Simulation summary

FePt9Sn2 (space group P4/mmm), 119Sn Mössbauer spectrum by DFT (r2SCAN) → δ(Sn) relative to CaSnO3 or SnO2 1.41 mm/s, Sn quadrupole splitting -0.12 mm/s, electric field gradient Vzz at Sn 1.39 ×10²¹ V/m², η of the EFG at Sn 0.01
K2MgSnBr6 (space group P21/c), 119Sn Mössbauer spectrum by r²SCAN+rVV10 → δ(Sn) relative to CaSnO3 or SnO2 4.24 mm/s, Sn quadrupole splitting -0.11 mm/s, electric field gradient Vzz at Sn 1.21 ×10²¹ V/m², η of the EFG at Sn 0.64
CaMgAu4Sn2 (space group #166), Mössbauer signal from 119Sn nuclei by DFT (r2SCAN) → δ(Sn) relative to CaSnO3 or SnO2 2.14 mm/s, Sn quadrupole splitting -0.59 mm/s, electric field gradient Vzz at Sn 7.16 ×10²¹ V/m², η of the EFG at Sn 0.00
MgRhSn (space group F-43m), 119Sn Mössbauer spectrum by DFT (r2SCAN) → δ(Sn) relative to CaSnO3 or SnO2 1.74 mm/s, Sn quadrupole splitting 0.00 mm/s
Na10SrSn12 (space group #217), Mössbauer signal from 119Sn nuclei by DFT (r2SCAN) → δ(Sn) relative to CaSnO3 or SnO2 2.28 mm/s, Sn quadrupole splitting 0.85 mm/s, electric field gradient Vzz at Sn -9.48 ×10²¹ V/m², η of the EFG at Sn 0.72
SnF4 (space group #14), Mössbauer signal from 119Sn nuclei by r²SCAN+rVV10 → δ(Sn) relative to CaSnO3 or SnO2 -0.12 mm/s, Sn quadrupole splitting 2.24 mm/s, electric field gradient Vzz at Sn -26.9 ×10²¹ V/m², η of the EFG at Sn 0.13
YNi2Sn (space group #194), Mössbauer signal from 119Sn nuclei by DFT (r2SCAN) → δ(Sn) relative to CaSnO3 or SnO2 1.51 mm/s, Sn quadrupole splitting -1.37 mm/s, electric field gradient Vzz at Sn 16.5 ×10²¹ V/m², η of the EFG at Sn 0.00
SrSnO3 (space group #12), Mössbauer signal from 119Sn nuclei by DFT (r2SCAN) → δ(Sn) relative to CaSnO3 or SnO2 0.22 mm/s, Sn quadrupole splitting 0.96 mm/s, electric field gradient Vzz at Sn -11.3 ×10²¹ V/m², η of the EFG at Sn 0.34